First-principles data

formula	space group	method	calculated widest gap near the Fermi level [eV]	calculated gap between filled and empty levels [eV]
orthorhombic BeSiN2	Pna21	HISS	7.299	7.299
HfSn2GeO8	Cm, #8	r²SCANh	4.044	4.044
CaHfO3 (calcium hafnate)	Cmcm, #63	r²SCAN	4.573	4.573
Sr2CuO2Br	R-3m	HSE06	4.216	4.216